Calculated properties

## CuAs2 (Pnnm), (100) surface plane, 7.1 Å thick film
GGA-PBE results
surface energy: 0.53 J/m²

## CoNiSi4 (C2/m), (100) surface, 12.3 Å film
GGA-PBEsol results
surface energy: 1.55 J/m²

## Ge2Si5C (I-4)
GGA-PBEsol results
calculated band gap: 0.16 eV

## Cd2Sb2O7 (Fd-3m), neutral vacant O site (Va_{O}) (4-fold site), 44-atom supercell, elemental reference states
GGA-PBEsol results
formation energy: 3.36 eV

## GeCS4 (I-4), Sb atom occupying a Ge lattice site (Sb_{Ge}), sublattice concentration 1/5
GGA-PBEsol results
substitution energy: 1.47 eV

## Sn3GeSi2 (P3m1), neutral vacant Sn site (Va_{Sn}) (next to 3 Ge and 1 Sn), 24-atom supercell, elemental reference states
SevenNet-0 (machine-learned potential) results
formation energy: 1.45 eV

## SnGeSSe (R3m)
GGA-PBEsol results
remark: doubtful: it relaxed to a cell whose proportions differ from the given one's by over 8%
lowest optical phonon at the zone centre (negative if imaginary): 62.34 cm⁻¹

## MoNb2TiSi8 (C222)
GGA-PBEsol results
density of states within about 0.4 eV of the Fermi level: 0.377 states/eV per atom
shear modulus (Hill average): 125.3 GPa
Young's modulus (Hill average): 305.3 GPa
Poisson's ratio (Hill average): 0.218

## GeZrO4 (Cmmm)
HSE06@PBE results
calculated smallest direct gap: 3.105 eV

## B20 NiSi (P213), Pt substituting for Ni, 1 in 16
optB88-vdW results
remark: doubtful: it includes the strain energy of another functional's geometry
substitution energy: 0.34 eV

## ordered Sc0.5In0.5N (Pmm2), Pb atom occupying an In lattice site (Pb_{In}) (site 1 of 3), sublattice concentration 1/6
GGA-PBEsol results
lattice constant a: 3.261 Å
lattice constant b: 4.619 Å
lattice constant c: 9.721 Å
mean distance from the doped site to its 6 nearest neighbours: 2.404 Å
change in volume per atom: 2.459 %

## face-centered cubic Pd, (001) surface plane, 9.8 Å thick film
rVV10 results
density of states within about 0.2 eV of the Fermi level: 2.066 states/eV per atom

## GaInSc2N4 (P2_1/m)
HSE results
calculated band gap: 2.60 eV

## Li2CO3 (C2/m)
GGA-PBEsol results
mean distance from Li to its 6 nearest neighbours: 2.180 Å

## tausonite (TiSrO3)
WC results
calculated widest gap near the Fermi level: 1.817 eV
calculated gap between filled and empty levels: 1.817 eV
expt.: band gap = 3.2 eV (cubic perovskite)

## Mg4S3Te (P3m1), (11-20) surface, 10.4 Å film
PET-OMat-S (machine-learned potential) results
surface energy: 0.36 J/m²